Simulation summary

Within PBEsol, MoPdSi2 (P21) is found to have a formation energy per atom of -0.5 eV/atom.
InGaAlP3 (P3m1) was studied in rSCAN, where its formation energy per atom equals -0.5 eV/atom.
PdCoB$_2$ (I$\bar{4}$m2) was studied in LDA, where its formation energy per atom equals -0.3 eV/atom.
Within revTPSS, Sr$_2$TiRuO$_6$ (P4/mmm) (remark: doubtful: it includes the strain energy of another functional's geometry) is found to have a formation energy per atom of -2.5 eV/atom.
Within PET-OMAD-S (machine-learned potential), Ag$_2$CuIn (P3m1) is found to have a formation energy per atom of 0.1 eV/atom.
Within r²SCAN, TlInS$_2$-III (P6$_3$/mmc) (remark: doubtful: it includes the strain energy of another functional's geometry) is found to have a formation energy per atom of -0.7 eV/atom.
Hf$_3$ZrSe$_8$ (P$\bar{4}$2m) was studied in SevenNet-0+D3(BJ) (machine-learned potential), where its formation energy per atom equals -1.2 eV/atom.
AgNiVO$_4$ (Pnma) was studied in PBE+U, where its formation energy per atom equals -1.6 eV/atom.
Within r²SCAN, ZrHf$_7$Si$_8$ (Pmmm) is found to have a formation energy per atom of -0.5 eV/atom.
Hf$_4$Pb$_4$C$_5$Ge$_3$ (P3m1) was studied in LDA (remark: doubtful: it includes the strain energy of another functional's geometry), where its formation energy per atom equals 0.7 eV/atom.
Within MACE-MPA-0 (machine-learned potential), CuHP$_2$O$_6$ (R32) is found to have a formation energy per atom of -1.0 eV/atom.
Within PBEsol, RhCo3Pt (R3m) is found to have a formation energy per atom of 0.1 eV/atom.
Within r²SCAN, VNiSi (F-43m) is found to have a formation energy per atom of -0.4 eV/atom.
Within SCAN, In$_3$AlAs$_4$ (R3m) (remark: doubtful: it includes the strain energy of another functional's geometry) is found to have a formation energy per atom of -0.4 eV/atom.
KOsCa$_2$O$_6$ (Fm$\bar{3}$m) was studied in r²SCAN, where its formation energy per atom equals -1.7 eV/atom.
Within LDA, cubic HfO$_2$ (Fm$\bar{3}$m) is found to have a formation energy per atom of -4.0 eV/atom. As measured, HfO2 (phase not stated) has a formation enthalpy of -3.919 eV/atom (298 K).
ScBa$_2$NbO$_6$ (P4/mmm) was studied in PBEsol, where its formation energy per atom equals -3.2 eV/atom.
FePtNi$_2$ (F$\bar{4}$3m) was studied in r²SCAN (remark: doubtful: it includes the strain energy of another functional's geometry), where its formation energy per atom equals 0.4 eV/atom.
Al$_2$PAs (R3m) was studied in PET-MAD-S 1.6 (machine-learned potential), where its formation energy per atom equals -0.7 eV/atom.
Within PBE, TiVO$_4$ (P$\bar{4}$2$_1$m) (remark: doubtful: it includes the strain energy of another functional's geometry) is found to have a formation energy per atom of -2.6 eV/atom.
NbGe$_2$ (Cmcm) was studied in PBEsol (remark: doubtful: it includes the strain energy of another functional's geometry), where its formation energy per atom equals -0.3 eV/atom. As measured, NbGe2 (hexagonal, P6222) has a formation enthalpy of -87.1 kJ/mol (298 K, derived from disproportionation temperature and thermodynamic data).
Within PBE+U, CaGd$_2$Se$_4$ (Pnma) is found to have a formation energy per atom of -2.2 eV/atom.
Within rSCAN, Y$_2$GeSiO$_7$ (Cm) (remark: doubtful: it includes the strain energy of another functional's geometry) is found to have a formation energy per atom of -3.2 eV/atom.
Ga$_3$Al$_3$NSb$_5$ (P3m1) was studied in PET-OMAD-S (machine-learned potential), where its formation energy per atom equals 0.0 eV/atom.